* NdBO3 (Pnma): r²SCAN 5d-projected electron count per Nd site in the occupied bands 1.1, normalized first moment of the occupied Nd 5d projected density of states about the VBM -2.90 eV, 2p-projected electron count per B site in the occupied bands 1.0, normalized first moment of the occupied B 2p projected density of states about the VBM -4.28 eV, 2p-projected electron count per O site in the occupied bands 4.9, normalized first moment of the occupied O 2p projected density of states about the VBM -2.51 eV
* LiSr2US5 (Cmc2_1): r²SCAN nearest-neighbour Li–S distance 2.34 Å, nearest-neighbour U–S distance 2.50 Å, nearest-neighbour Sr–S distance 2.89 Å
* NdPdP (P6_3/mmc): r²SCAN shear modulus 51.7 GPa, elastic modulus 135 GPa, Poisson's ratio ν 0.31, ρ 7.72 g/cm³, bulk modulus under hydrostatic loading 114 GPa, universal anisotropy index A^U 0.14
* Zr2TiRh5 (Pbam): r²SCAN avg. Bader charge (Zr) 1.70 e, avg. Bader charge (Ti) 1.52 e, avg. Bader charge (Rh) -0.98 e
* AgAu5 (Amm2): r²SCAN intensity reflection coefficient at 450 nm 49 %, intensity reflection coefficient at 550 nm 57 %, intensity reflection coefficient at 633 nm 86 %, intensity reflection coefficient at 650 nm 89 %
* U2Np3O10 (P-1): r2SCAN+U average Bader volume per U atom 16.0 Å3, average Bader volume per Np atom 15.7 Å3, average Bader volume per O atom 12.4 Å3
* Na2SiO2(OH)2·5H2O (P2_1): r2SCAN+rVV10 elastic stiffness constant C11 59.2 GPa, elastic stiffness constant C12 26.3 GPa, elastic stiffness constant C13 25.4 GPa, elastic stiffness constant C22 67.1 GPa, elastic stiffness constant C23 26.2 GPa, elastic stiffness constant C33 60.4 GPa
* Hf2Pt2Cu2InAl (P-4m2): r²SCAN reflectance trough wavelength 440 nm, reflectivity at the dip wavelength 39 %
* Na4BaBr6 (Cmcm): r2SCAN+rVV10 electron band mass 0.95 m0
* C13H12Cl2N4OS (P-1): HSE06 computed Eg^dir 3.91 eV, computed Eg (with SOC) 3.88 eV
* C4H4Al2Br6N2 (P2_1/c): r2SCAN+rVV10 computed Eg^dir 2.19 eV
* Y6SnGe2Te3 (C2/m): r2SCAN+rVV10 optical absorption per unit volume of a small spherical particle in water between 400 and 700 nm 14 μm²/μm³, optical absorption per unit volume of a small spherical particle in water between 700 and 1350 nm 5.6 μm²/μm³
* NbNiP2 (P6_3/mmc): r²SCAN optical absorption per unit volume of a small spherical particle in water between 400 and 700 nm 13 μm²/μm³, optical absorption per unit volume of a small spherical particle in water between 700 and 1350 nm 6.4 μm²/μm³
* YAu5Al2 (Immm): r²SCAN computed band gap Eg 0.00 eV
* Hf6AuSn2 (P-62m): r²SCAN plasma energy 3.66 eV, √⟨v_F²⟩ 4.28 ×10⁵ m/s, bulk resistivity × electron mean free path 16.0 ×10⁻¹⁶ Ω m², lowest free-carrier plasma energy 1.76 eV, maximum Drude plasma frequency 5.83 eV, ρλ along the most favorable axis 6.44 ×10⁻¹⁶ Ω m²
* CsAgAl2Cl8 (P-3): r2SCAN+rVV10 nearest-neighbour Al–Cl distance 2.15 Å, nearest-neighbour Ag–Cl distance 2.74 Å, nearest-neighbour Cs–Cl distance 3.68 Å
* BaHfOS2 (P4/mmm): r²SCAN 5p-projected electron count per Ba site in the occupied bands 6.0, normalized first moment of the occupied Ba 5p projected density of states about the VBM -11.80 eV, 5d-projected electron count per Hf site in the occupied bands 2.2, normalized first moment of the occupied Hf 5d projected density of states about the VBM -2.92 eV, 2p-projected electron count per O site in the occupied bands 5.0, normalized first moment of the occupied O 2p projected density of states about the VBM -2.21 eV
* Y12Co6Au (Im-3): r²SCAN d ln μ/d ln V of the magnetic moment μ 3.69, bulk modulus under hydrostatic loading 51.1 GPa
* CaNi2Si3 (C2/m): r²SCAN mean interband ε″ (800–2500 nm) 36
* YGaGe (I4_1md): r²SCAN average Bader volume per Y atom 16.9 Å3, average Bader volume per Ga atom 20.5 Å3, average Bader volume per Ge atom 24.4 Å3
* Sc2ZrGa6 (P6/mmm): r²SCAN mean atomic volume 17.5 Å³ per atom
* Hf2Sb (I4/mmm): r²SCAN DOS at the Fermi level (SOC included) 0.50 per eV per atom
* CsHgGa2Br8 (R-3): r2SCAN+rVV10 electron band mass 4.10 m0
* CaCo2CP (Cmcm): r²SCAN (remark: metallic, and in good metals electrons carry most of the heat) B/G ratio 1.65, longitudinal sound velocity 7.29 km/s, transverse acoustic velocity 4.22 km/s, average sound velocity 4.68 km/s, Debye temperature 601 K, κ_min 1.6 W/(m·K)